GFN1-xTB (tight binding) gives 15R-silicon carbide (at 20 GPa) a calculated band gap of 2.27 eV. Experiment gives SiC (15R, R3m) at ambient pressure a band gap of 2.99 eV (4.2 K).